Computed values

[r²SCAN] TaNbAsP (space group Cm): energy of mixing from TaNbP2 and TaNbAs2 in the Cm structure = 8.634 meV/atom